Computed values

| Formula | Symmetry | Theory | Calculated least direct gap [eV] |
|---|---|---|---|
| CrCl2 | P21/c | r2SCAN+U | 1.99 |